Task: estimate the r²SCAN result for Sn$_5$Se$_4$Te [I4/mmm] (on the lattice of Pb5Se4Te).
Answer: average distance from each atom to its closest neighbor 2.954 Å and mean distance d$_{avg}$ of the 6 nearest atoms from the Sn site 3.129 Å

Task: estimate the r²SCAN result for Ga$_4$PAs$_2$Sb [P$\bar{4}$2m] (on the lattice of Al4PAs2Sb).
Answer: average distance from each atom to its closest neighbor 2.455 Å and mean distance d$_{avg}$ of the 4 nearest atoms from the Ga site 2.492 Å